the (10-10) IrAl2 surface in P-62m, hexagonal (18.4 Å thick film) was studied in HSE06 (remark: doubtful: it includes the strain energy of another functional's geometry), where its surface energy per unit area equals 2.06 J/m^2. Within r2SCAN, Ti4NiPt3Ge4 in P-43m, cubic is found to have a mh* (harmonic average over directions) of 0.659 m_e, a polycrystalline shear modulus in the Voigt-Reuss-Hill approximation of 72.86 GPa, a Hill-averaged Young's modulus of 190.4 GPa, a mixing enthalpy with respect to F-43m TiPtGe and F-43m TiNiGe of 14.36 meV/atom, a ν_VRH of 0.307 and a polycrystalline longitudinal sound velocity of 5.320 km/s. Within HSE06+D3(BJ), InSbTe3 in Cm, monoclinic is found to have a theoretical energy gap of 0.00 eV. Within PBEsol, Ti4Cu2Al3Pt in Amm2 is found to have an average distance between Pt and its 12 nearest neighbours of 2.795 angstrom. Within r2SCAN+D3(BJ), the (11-20) CaYPd4Al2 surface in P-6m2, hexagonal (4.3 Å thick film) is found to have a theoretical energy gap of 0.00 eV. Within BEEF-vdW, the (110) TaNb2As surface in I-4, tetragonal (14.5 Å thick film) (remark: doubtful: it includes the strain energy of another functional's geometry) is found to have a surface energy per unit area of 1.85 J/m^2. Within r2SCAN+SOC, S at the N position (SN) in Sc4Ge2N in I4/mmm, tetragonal (1 of 5 replaced) (remark: doubtful: it includes the strain energy of another functional's geometry) is found to have a substitutional energy of 2.37 eV. Within PBEsol, Hf at the Zr position (HfZr) in Sc2ZrS3 in P63/mmc, hexagonal (1 of 6 replaced) is found to have a substitutional energy of 0.47 eV. Within optB88-vdW, the (110) CaY3Bi4 surface in P2/c, monoclinic (11.2 Å thick film) (remark: doubtful) is found to have a density of states N(E) averaged over approximately EF ± 0.2 eV of 0.674 states/eV per atom. A neutral C-on-N antisite in NiCN2 in Cmcm (32-atom cell) was studied in PBEsol (remark: doubtful: the moment doesn't fit the electron count, so bands are partly filled on this k-mesh), where its total magnetic moment per cell equals 0.593 μ_B and its maximum atom-resolved spin moment equals 1.047 μ_B. Within r2SCAN, the (100) orthorhombic perovskite NaFeF3 surface (8.5 Å thick film) is found to have a maximum atom-resolved spin moment of 3.543 μ_B. ZrAu in P4/nmm, tetragonal was studied in r2SCAN, where its mean atomic volume equals 19.9 Å^3/atom. Nb at the Co position (Nb_Co) in VCo3 in Pm-3m, cubic (16.7% Nb-doped) was studied in HSE12, where its density of states N(E) averaged over approximately EF ± 0.4 eV equals 0.386 states/eV per atom. Fe at the Ta position (FeTa) (site 1 of 2) in 6R-TaS2 (1 of 8 replaced) was studied in r2SCAN (remark: doubtful: it includes the strain energy of another functional's geometry), where its substitutional energy equals 2.33 eV. Zn at the Ga position (ZnGa) (site 1 of 3) in InGa3S4 in R3m, rhombohedral (1 of 12 replaced) was studied in r2SCAN+D3(BJ), where its substitutional energy equals 0.87 eV. CdCuBi4S8 in C2/m, monoclinic was studied in r2SCAN, where its density of states N(E) averaged over approximately EF ± 0.4 eV equals 0.270 states/eV per atom. YNi2Zn4 in I4/mmm, tetragonal was studied in PET-OMat-S (machine-learned potential), where its E_f equals -0.30 eV/atom. The (001) surface of ZrNiSi2 in Cmcm (9.6 Å film) was studied in r2SCAN, where its mean nearest-neighbor separation equals 2.383 angstrom, its vertical distance between the film's topmost and bottommost nuclei equals 7.971 angstrom and its shortest nearest-neighbor distance equals 2.165 angstrom. The (101) surface of HfGeO4 in I41/a (8.8 Å film) was studied in r2SCAN+rVV10, where its E_vac − E_VBM equals 6.46 eV. Ba3Hf2MnO9 in P-3m1 was studied in PBEsol+SOC, where its magnetic moment equals 0.20 μB/atom. Co6Al3Ga5 in Pm, monoclinic was studied in r2SCAN+rVV10, where its density of states N(E) averaged over approximately EF ± 0.4 eV equals 0.684 states/eV per atom. Within PBEsol, the (010) InBiO4 surface in Cmmm, orthorhombic (10.6 Å thick film) (remark: doubtful: the gap is so narrow that the bands may be crossed or inverted) is found to have a theoretical lowest direct band-gap energy E_dir of 0.093 eV. Within SOGGA, a neutral vacancy on the Sn sublattice (VSn) in a sheet of NbSn2S6 (36-site supercell) is found to have a density of states N(E) averaged over approximately EF ± 0.4 eV of 0.497 states/eV per atom. Co3Zn2Ge2 in R-3m, rhombohedral was studied in MACE-MPA-0 (machine-learned potential) (remark: without LO-TO splitting), where its ω_max(Γ) equals 264 cm^-1. Within PBEsol, the (001) trirutile Cr2TeO6 surface (18.3 Å thick film) is found to have a magnetic moment of 0.44 μB/atom. In2GaAl4As7 in R3m, rhombohedral was studied in r2SCAN, where its lattice constant a equals 4.097 angstrom and its cell length c equals 70.40 angstrom. WMoAl2 in P4mm, tetragonal was studied in PET-OMAD-S (machine-learned potential), where its polycrystalline shear modulus in the Voigt-Reuss-Hill approximation equals 80.67 GPa, its Hill-averaged Young's modulus equals 210.1 GPa, its elastic stiffness constant C11 equals 244.8 GPa, its elastic stiffness constant C12 equals 166.9 GPa, its elastic stiffness constant C13 equals 135.4 GPa and its elastic stiffness constant C33 equals 232.9 GPa. In2GaAlTe4 in C2 was studied in r2SCAN+rVV10+SOC, where its CBM effective mass equals 0.33 m_e. the (11-20) NdAlH6 surface in R-3m, rhombohedral (6.3 Å thick film) was studied in HSE06 (remark: doubtful: this k-mesh is coarse for a metal), where its E_vac − E_CBM equals 2.81 eV. the (100) WTiSiGe3 surface in C2, monoclinic (8.4 Å thick film) was studied in MGGAC, where its theoretical energy gap equals 0.00 eV. Within PBEsol, Zr substituting for Nb in NbSe4 in C2/c (1 in 6) is found to have a density of states N(E) averaged over approximately EF ± 0.4 eV of 0.242 states/eV per atom. Within r2SCAN+rVV10, vanadium at the Mo position in CsScMo2O8 in P-3m1, trigonal (1 of 6 replaced) is found to have a total magnetic moment per cell of 1 μ_B and a maximum atom-resolved spin moment of 0.430 μ_B.